Calculated properties

| Compound | System | Method | Remark | Result |
|---|---|---|---|---|
| clean Co(0001) surface | HfCl4 adsorbed on a full inhibitor layer of butylphosphonic acid (bound by BuPO3H2 → PC4H10O3* + ½ H2; 5.4 per nm²), less one molecule per cell,, slab cell with a surface area of 1.47 nm² | r2SCAN+rVV10 | - | d_min(Hf_molecule–H_inhibitor) 2.87 Å; height of the precursor Hf atom above the topmost heavy atom of the undisturbed layer 1.3 Å; net Bader charge on the adsorbed molecule 0.01 e |
| bare TiN(100) surface | reaction Mo(cht)(CO)3 → Mo(cht)(CO)2* + CO* (Mo(cht)(CO)3 = tricarbonyl(cycloheptatriene)molybdenum) at a full inhibitor layer of 3-hexyne (bound by hexyne → C6H9* + ½ H2; 2.8 per nm²), 10 Pa gas pressure, 1.78 nm² cell | transition-state theory on r2SCAN+rVV10 | not checked against measurements; from a constrained structure, not a true saddle; the product can fall back, so it assumes a further step that takes 1 s; with estimated vibrations | log10(r_net / s⁻¹) per site at 150 °C, competing reactions neglected -25.2; log10(r_net / s⁻¹) per site at 250 °C, competing reactions neglected -23.3; log10(r_net / s⁻¹) per site at 350 °C, competing reactions neglected -22.0 |
| amorphous Si3N4, surface groups: 4.3 NH2/nm² + 4.3 NH/nm² | reaction [C8H17O3P]H* + Ru(EtCp)2 → [C8H17O3P]Ru(EtCp)* + EtCpH (Ru(EtCp)2 = bis(ethylcyclopentadienyl)ruthenium) at a full inhibitor layer of octylphosphonic acid (bound by OctPO3H2 + NH2* → PC8H18O3* + NH3; 4.3 per nm²), less one molecule per cell,, slab cell with a surface area of 1.16 nm² | r2SCAN+rVV10 | not checked against measurements; from a constrained structure, not a true saddle; its edge-sharing tetrahedra may be unusually reactive; one patch of a glass that a learned potential made; the reference layer relaxed to a lower form; the slab has a lower form | ETS relative to the separated reactants 1.25 eV; transition-state energy relative to the adsorbed state 1.85 eV |
| Ru(0001) surface covered by a quarter monolayer of oxygen on hcp sites in a (2×2) pattern | tricarbonyl(trimethylenemethane)ruthenium adsorbed on a full inhibitor layer of (dimethylamino)trimethylsilane (bound by SiMe3(NMe2) → SiC3H9* + C2H6N*; 1.1 per nm²), less one molecule per cell,, slab cell with a surface area of 1.76 nm² | r2SCAN+rVV10 | - | closest approach of the molecule's C to any surface Ru atom 2.20 Å; height of the precursor Ru atom above the topmost heavy atom of the undisturbed layer -1.3 Å; net Bader charge on the adsorbed molecule -0.99 e |